First-principles data

VMoIr10 (space group Imm2, orthorhombic)
functional: r²SCAN
average volume per atom: 14.2 Å3/atom